First-principles data

Q: What does PBE0-D3(BJ)//ωB97X-D3(BJ) give for the gas-phase dissociative electron attachment e⁻ + SiMe3(OAc) → SiMe3 + OAc⁻ (remark: not checked against measurements)?
A: The thermodynamic energy threshold E_thr at 0 K is 1.95 eV.

Task: estimate the collision-limit rate theory on r2SCAN-D4//ωB97X-D3(BJ) result for the gas-phase ligand exchange SiH3N(CH3)2 + AlI3 → SiH3I + Al(N(CH3)2)I2 (remark: not checked against measurements; no saddle was found, and the real rate may be far lower; the pair may be trapped as a complex).
Answer: upper-bound log₁₀[k_∞(100 °C)/(cm³ molec⁻¹ s⁻¹)] -11.7, upper-bound log₁₀[k_∞(200 °C)/(cm³ molec⁻¹ s⁻¹)] -11.3, upper-bound log₁₀[k_∞(300 °C)/(cm³ molec⁻¹ s⁻¹)] -11.1 and upper-bound log₁₀[k_∞(400 °C)/(cm³ molec⁻¹ s⁻¹)] -10.9

Q: What does r2SCAN meta-GGA give for an O atom (bonded to 1 In, 1 Ga and 2 Zn; 3.54 Å from the defect) at interstitial H (charge +1; as a hydroxyl; nearest metals Zn at 2.4 Å, Zn at 2.4 Å, In at 2.7 Å, In at 2.8 Å and In at 2.8 Å) in amorphous InGaZnO_x (In/Ga/Zn molar ratio 2/1/3) (remark: not checked against measurements; a learned potential made the glass; without the cell's charged background, about 0.2 eV higher per unit of positive charge; with the core hole its sign may differ)?
A: The ΔE_B(O 1s, initial state) with respect to the pristine-film O average is 0.13 eV and the change in the atom's initial-state O 1s binding energy on introducing the defect is 0.22 eV.

Task: estimate the HSE06-D3(BJ)//r2SCAN+rVV10 with a ωB97M-V cluster correction result for the etch step (*GeH)(*Si)2SiH + HCl(g) → (*GeH)(*Si)SiHCl + *SiH (HCl breaking the Si-Si back bond) on H/Si₀.₅Ge₀.₅(100)-(2×1) at a coverage of one H on each dimer atom (at the Si that starts bonded to H at 1.49, Si at 2.35, Si at 2.36 and Ge at 2.46 Å, whose 2.36 Å bond breaks, 1.22 nm² cell) (remark: r2SCAN+rVV10 missed its lab check on barriers; a lower path may exist; one random arrangement of the alloy).
Answer: E_act (adsorbed reactants → TS) 1.52 eV, energy of the transition state with respect to the infinitely separated reactants 1.33 eV, E_a,rev 1.73 eV and overall energy barrier (largest rise from any state to a later one) 1.52 eV

Q: What does HSE06 hybrid DFT give for the boron–indium complex (B_Si–In_Si) in diamond cubic elemental silicon (Fd3̄m) (net spin 1 μB at charge -1 and 0 μB at charge -2) (remark: the pair isn't bound at some charges; such barriers missed their lab check, and real ones can be far lower)?
A: The classical electron-capture energy barrier from the crossing of the configuration-coordinate curves, initial charge -1 is 0.15 eV, the electron capture barrier from Marcus theory (initial charge state -1) is 0.21 eV and the Marcus hole-capture barrier, q = -2 is 0.35 eV.

Task: estimate the ωB97M-V//ωB97X-D3(BJ) result for the gas-phase dissociative electron attachment e⁻ + HfCpBr3 → HfBr3 + Cp⁻ (remark: not checked against measurements).
Answer: thermodynamic energy threshold E_thr at 0 K 2.80 eV

Task: estimate the optB88-vdW//r2SCAN+rVV10 result for the reaction Ru(dmbd)(CO)3 → Ru(dmbd)(CO)2* + CO* (Ru(dmbd)(CO)3 = tricarbonyl(2,3-dimethylbutadiene)ruthenium) at a full inhibitor layer of butanal (bound by butanal → C4H7O* + ½ H2; 5.6 per nm²), less one molecule per cell, on bare TiN(100) (1.78 nm² cell) (remark: not checked against measurements; a spectator ligand has slipped on or left its metal; a structure isn't fully relaxed).
Answer: reaction energy with the products still adsorbed, referenced to the separated reactants 1.05 eV

Task: estimate the HSE06 hybrid DFT result for an arsenic-for-selenium substitution (As_Se) in γ-indium(II) selenide (on the 3a site with 3 In neighbours at a mean 2.65 Å, with the pure elements as reservoirs) (remark: not checked against measurements).
Answer: defect formation energy at mid-gap 1.44 eV, favoured charge state with the Fermi energy at the middle of the band gap -1 e, formation energy at the VBM for charge state 0 1.87 eV and formation energy at the VBM for charge state -1 2.02 eV

Task: estimate the HISS result for a scandium-for-silicon substitution (Sc_Si) in 4H-carborundum (on the quasi-cubic site of Si, net spin 1 μB at charge 0 and 0 μB at charge -1) (remark: this method missed its lab check).
Answer: transition level ε(-/0) measured from the VBM 0.70 eV and transition level ε(-/0) measured down from the CBM 2.98 eV
Experiment gives SiC (6H, P63mc) a defect level above the valence band of 0.55 eV (for Sc, acceptor, thermal ionisation energy, one of two values, Hall or admittance spectroscopy). Experiment gives SiC (phase not stated) a defect level above the valence band of 0.5 eV (for Sc, acceptor, thermal activation energy at low concentration).

Q: What does r2SCAN meta-GGA give for a Ga atom (bonded to 4 O; 3.69 Å from the defect) at an O vacancy holding one H (charge +1; as H on metal; the missing O was bonded to 3 In; nearest metals In at 2.0 Å, In at 2.1 Å, In at 2.5 Å, Ga at 3.2 Å and In at 3.5 Å) in a-InGaO (In:Ga = 1:1) (remark: not checked against measurements; a learned potential made the glass; without the cell's charged background, about 0.2 eV higher per unit of positive charge; with the core hole its sign may differ)?
A: The ΔE_B(Ga 1s, initial state) with respect to the pristine-film Ga average is 0.10 eV and the change in the atom's initial-state Ga 1s binding energy on introducing the defect is 0.26 eV.

Q: What does PBE0-D3(BJ) give for the gas-phase reaction Si(tBu)4 → SiH(tBu)3 + Me2C=CH2?
A: The absolute value of the TS imaginary frequency is 946 cm-1, the d(C-H) of the breaking bond in the transition state is 1.449 Å, the d(Si-C) of the breaking bond in the transition state is 2.644 Å and the interatomic distance between silicon and hydrogen in the transition state, for the bond that forms is 1.597 Å.

Task: estimate the ωB97M-V/SMD//B3LYP-D4 with 12 explicit outer waters result for [Co(C₆H₄O₂)(H₂O)₄] (solvent: water) (octahedral, quartet, ligand bound by 2 phenolic O; ligand, in any protonation state: catecholate).
Answer: total IAO charge on the outer water molecules 0.08 e